InAl3O6 in R32 (R3 order with 38% unlike pairs) was studied in r2SCAN+rVV10 (remark: doubtful: it includes the strain energy of another functional's geometry), where its relative energy vs. the R3 ordering with 50% heteroatomic pairs equals 4.725 meV atom⁻¹.
rhombohedral ordered Al₀.₅In₁.₅O₃ in R32 (ordered R3 structure with 38% unlike-atom pairs) was studied in DFT (PBE) (remark: doubtful: it includes the strain energy of another functional's geometry), where its relative energy vs. the R3 ordering with 50% heteroatomic pairs equals 6.429 meV atom⁻¹.
Within MACE-MPA-0 (machine-learned potential), rhombohedral Y₃LaO₆ in R3̄ (ordered R3 structure with 12% unlike-atom pairs) is found to have a relative energy vs. the R3 ordering with 50% heteroatomic pairs of 6.328 meV atom⁻¹.